Simulation summary

Formula, Symmetry, expt., Theory, Result
Cu2InAlSe2S2, "P1, No. 1", -, DFT-r2SCAN, volumetric mass density 4.78 g cm⁻³; energy relative to competing phases 42 meV atom⁻¹; E_coh 3.82 eV/atom
Cu2InAlS4, "I-4, No. 82", -, DFT-r2SCAN, volumetric mass density 4.18 g cm⁻³; energy relative to competing phases 5 meV atom⁻¹; E_coh 4.00 eV/atom
Ni5O8, "R-3m, No. 166", -, r2SCAN+U, volumetric mass density 5.25 g cm⁻³; energy relative to competing phases 59 meV atom⁻¹
Cu2CdO4, I41/a, -, DFT-r2SCAN, volumetric mass density 6.76 g cm⁻³; energy relative to competing phases -65 meV atom⁻¹; E_coh 3.76 eV/atom
RuNbO4, "I41md, No. 109", -, DFT-r2SCAN, volumetric mass density 6.39 g cm⁻³; energy relative to competing phases 17 meV atom⁻¹; E_coh 6.11 eV/atom; DOS at the Fermi level 0.11 per eV per atom
Lu2O2S, "P-3m1, No. 164", density 9.02 g/cm³ (hexagonal), DFT-r2SCAN, volumetric mass density 8.87 g cm⁻³; energy relative to competing phases -96 meV atom⁻¹; E_coh 6.87 eV/atom
CaGdSb, "I4/mmm, No. 139", -, DFT-r2SCAN, volumetric mass density 5.74 g cm⁻³; energy relative to competing phases 16 meV atom⁻¹; E_coh 3.90 eV/atom; DOS at the Fermi level 0.49 per eV per atom
ZnInAsS, "R3m, No. 160", -, r2SCAN+rVV10, volumetric mass density 4.97 g cm⁻³; energy relative to competing phases 114 meV atom⁻¹; E_coh 3.16 eV/atom
anti-K2NiF4-type Ca4Bi2O, -, -, r2SCAN+rVV10, volumetric mass density 5.40 g cm⁻³; energy relative to competing phases -65 meV atom⁻¹; E_coh 4.16 eV/atom
Al4Se3S2, "C2/m, No. 12", -, r2SCAN+rVV10, volumetric mass density 3.89 g cm⁻³; energy relative to competing phases 199 meV atom⁻¹; E_coh 4.07 eV/atom; DOS at the Fermi level 0.21 per eV per atom
Mg3ZnTe4, "P-43m, No. 215", -, DFT-r2SCAN, volumetric mass density 4.15 g cm⁻³; energy relative to competing phases 15 meV atom⁻¹; E_coh 2.88 eV/atom
tetragonal CaTiO3, -, CaTiO3 (Pnma): density 4.1 g/cm³ (293 K), DFT-r2SCAN, volumetric mass density 4.04 g cm⁻³; energy relative to competing phases 19 meV atom⁻¹; E_coh 6.48 eV/atom